Computed values

1. AsSe₂ (space group C2, monoclinic): r2SCAN+D4 magnetic moment per atom 0.00 Bohr magnetons per atom
2. HgCo(SeCN)₄ (space group I4̄, tetragonal): r2SCAN+rVV10 (remark: the magnetic order is undecided) magnetic moment per atom 0.21 Bohr magnetons per atom
3. EuPd₂Al₃ intermetallic (space group P6/mmm, hexagonal): DFT-r2SCAN (remark: the magnetic order is undecided) magnetic moment per atom 1.19 Bohr magnetons per atom
4. yttrium chloride (YCl₂) (space group R3m, rhombohedral): r2SCAN+D4 (remark: the magnetic order is undecided) magnetic moment per atom 0.33 Bohr magnetons per atom
5. barium bismuth tungsten oxide (Ba₇BiW₁₆O₄₈) (space group P1, triclinic): r2SCAN+U magnetic moment per atom 0.24 Bohr magnetons per atom
6. tin tantalum oxide (Sn₂Ta₂O₇) (space group Cmc2₁, orthorhombic): DFT-HSE06 magnetic moment per atom 0.00 Bohr magnetons per atom
7. NiSn(BO₃)₂ (space group R3̄, rhombohedral): r2SCAN+U (remark: the magnetic order is undecided) magnetic moment per atom 0.20 Bohr magnetons per atom
8. tantalum oxide (TaO₂) (space group I4₁/a, tetragonal): DFT-r2SCAN magnetic moment per atom 0.00 Bohr magnetons per atom
9. Fe₃Ir intermetallic (space group P6₃/mmc, hexagonal): DFT-r2SCAN magnetic moment per atom 0.00 Bohr magnetons per atom
10. Ti4MoRe5 (space group P4/mmm): DFT-r2SCAN magnetic moment per atom 0.00 Bohr magnetons per atom
11. cesium bismuth telluride (CsBi₅Te₈) (space group C2/m, monoclinic): r2SCAN+rVV10 magnetic moment per atom 0.00 Bohr magnetons per atom
12. scandium nickel antimonide (Sc₃₂NiSb₃₁) (space group Im3̄m, cubic): DFT-r2SCAN magnetic moment per atom 0.15 Bohr magnetons per atom
13. orthorhombic MnGeN₂: r2SCANh magnetic moment per atom 0.00 Bohr magnetons per atom
14. K2NiF4-type Ba₂ZrS₄: r2SCAN+rVV10 magnetic moment per atom 0.00 Bohr magnetons per atom
15. GeSeS (space group P2₁/c, monoclinic): r2SCAN+D4 magnetic moment per atom 0.00 Bohr magnetons per atom
16. chalcopyrite AgInSe₂: r2SCAN+rVV10 magnetic moment per atom 0.00 Bohr magnetons per atom